Computed values

formula, symmetry, method, remark, result
tetragonal Ca₂TiPtO₆ (calcium titanium platinum oxide), #87, PBEsol, doubtful, hole eff. mass (directional harmonic avg.) 1.903 m_e
rhombohedral Zr-Mn-Zn compound Zr₂MnZn₃, #166, PBEsol, -, bulk elastic modulus 118 GPa